First-principles data

SrCaAsI (Pmm2), -0.5% biaxial strain in the (001) plane / r²SCAN / volume per atom 45 Å^3/atom